Computed values

crystal & symmetry & system & functional & remark & result \\
\hline
HCoO2 & R-3m, #166 & (10-10)-oriented surface, 8.2 Å film & PBEsol+U & - & WF 5.56 eV \\
Hf2AsP & R3m, #160 & (11-20)-oriented surface, 9.1 Å film & r2SCAN meta-GGA & - & WF 4.05 eV \\
PdSbF6 & Fm-3m, #225 & neutral missing palladium atom (VPd), 32-atom cell & HSE06 hybrid DFT & doubtful: the run may have ended in a false, metastable or unconverged electronic or spin state & average DOS within approximately ±0.4 eV of the Fermi level 0.250 states/eV per atom \\
AgMgBaGe2 & I-4m2, #119 & indium on the germanium site (InGe), 1 in 18 & r2SCAN meta-GGA & - & average DOS within approximately ±0.4 eV of the Fermi level 0.269 states/eV per atom \\
CrB-type VB & Cmcm, #63 & (100)-oriented surface, 7.5 Å film & r2SCAN meta-GGA & - & average nearest-neighbor distance 1.961 angstrom; extent of the slab's atomic coordinates along the surface normal 5.895 angstrom; smallest interatomic separation 1.719 angstrom \\
AuCo2V2 & P4/mbm, #127 & - & DFT (PBEsol) & - & elastic modulus C33 374.2 GPa; elastic modulus C44 86.14 GPa; Hill-averaged Poisson ratio 0.329; speed of sound (longitudinal, polycrystalline) 5.599 km s⁻¹; polycrystalline shear wave velocity 2.826 km s⁻¹; ΘD (elastic) 407.4 K \\
Sn2OF5 & C2/m & Se substituting for O, 1 in 4 & DD-r²SCANH & - & calculated maximum bandgap in the neighbourhood of the Fermi energy 5.007 eV; calculated E_LUMO − E_HOMO 5.007 eV \\
NaFr2AsBr6 & Fm-3m, #225 & - & DFT (PBEsol) & - & K0 18 GPa \\
Ga4PtRh3Sr2 & P-4m2, #115 & neutral platinum antisite on the gallium site (PtGa) (site 2 of 3), 30-atom cell & r2SCAN meta-GGA & - & average outward breathing displacement of the defect's nearest neighbours 0.115 angstrom; maximum change in position of a host atom 0.118 angstrom \\
InLa2CaO & P2/m, #10 & - & MGGAC & - & average DOS within approximately ±0.4 eV of the Fermi level 0.500 states/eV per atom \\
hexagonal BaBr2 & - & (10-10)-oriented surface, 21.9 Å film & DFT (PBEsol) & - & electron affinity 2.75 eV \\
MoW & P4/nmm, #129 & (100)-oriented surface, 11.1 Å film & HSE12s & doubtful & average DOS within approximately ±0.2 eV of the Fermi level 0.560 states/eV per atom \\
PtFe4Mo & F-43m, #216 & neutral iron antisite on the platinum site (FePt), 24-atom cell & DFT (PBEsol) & doubtful & average DOS within approximately ±0.4 eV of the Fermi level 0.871 states/eV per atom; spin polarisation near the Fermi level -9.72 %; total spin magnetic moment of the cell 26.15 Bohr magnetons; largest atomic spin magnetic moment 2.591 Bohr magnetons \\
Al8Pt6Si & R-3, #148 & - & AM05 & - & formation energy -0.86 eV atom⁻¹ \\
InAu & P63/mmc, #194 & - & optB86b-vdW & - & average DOS within approximately ±0.2 eV of the Fermi level 0.427 states/eV per atom; ⟨vF⟩ 10.16 10⁵ m/s \\
SnAu2SrSe4 & I222, #23 & - & DFT (PBEsol) & - & hole effective mass (harmonic mean over directions) 0.445 m0 \\
YMn2Ge2 & I4/mmm & neutral Y interstitial, 25-atom cell, from the pure elements & rSCAN & doubtful: it includes the strain energy of another functional's geometry & defect formation enthalpy ΔHf 4.47 eV \\
CaPt2AuO6 & C2/m & C substituting for O (3-fold site), 1 in 18 & HSE03 & - & average DOS within approximately ±0.4 eV of the Fermi level 0.229 states/eV per atom \\
Sb5Se8 & F-43m, #216 & (001)-oriented surface, 5.8 Å film & DFT (PBEsol) & - & surface formation energy 0.13 J/m² \\
SbTeSe & C2/m & (100) surface, 18.8 Å film & MS2 & doubtful: it includes the strain energy of another functional's geometry & surface formation energy 0.23 J/m² \\
Cu2CdSiS4 & Pmn21 & Zr substituting for Cd, 1 in 4 & MS-PBEl & doubtful: it includes the strain energy of another functional's geometry & ΔE_sub 0.21 eV \\
Cd2MgS2Te & P3m1, #156 & (11-20)-oriented surface, 10.6 Å film & r2SCAN meta-GGA & - & valence band maximum below the vacuum level 5.55 eV \\
Co2MoTi3Ge3 & Amm2, #38 & - & DFT-LDA & - & average DOS within approximately ±0.4 eV of the Fermi level 0.639 states/eV per atom \\
In5Y4Sr & P4/mmm, #123 & (110)-oriented surface, 5.3 Å film & HISS & doubtful & average DOS within approximately ±0.2 eV of the Fermi level 0.499 states/eV per atom \\
NbSi & P213 & (001) surface, 10.0 Å film & DFT (PBEsol) & - & surface formation energy 2.15 J/m² \\
Ca2RbCl5 & Immm, #71 & - & r2SCAN meta-GGA & - & effective mass of electrons 0.94 m0 \\
Ga5Al2As2Sb5 & P1 & - & SCAN & - & calculated E_LUMO − E_HOMO 0.179 eV \\
Ga4Eu & I4/mmm, #139 & neutral gallium self-interstitial (Ga_{i}), 25-atom cell & DFT (PBEsol) & doubtful & average DOS within approximately ±0.4 eV of the Fermi level 0.811 states/eV per atom \\
ZrMg2O4 & I41/amd, #141 & - & HSE06 hybrid DFT & - & calculated maximum bandgap in the neighbourhood of the Fermi energy 6.215 eV; calculated E_LUMO − E_HOMO 6.215 eV \\
Sc4YGd3O12 & Pm, #6 & - & DFT (PBEsol) & - & speed of sound (longitudinal, polycrystalline) 6.757 km s⁻¹; polycrystalline shear wave velocity 3.669 km s⁻¹; ΘD (elastic) 528.9 K; hole effective mass (harmonic mean over directions) 1.027 m0 \\
SnRhRuY & F-43m, #216 & (110)-oriented surface, 4.6 Å film & DFT (PBEsol) & - & WF 3.70 eV \\
Au2Nb & P6/mmm, #191 & silicon on the gold site (SiAu), 1 in 18 & DFT (PBEsol) & - & average DOS within approximately ±0.4 eV of the Fermi level 0.556 states/eV per atom \\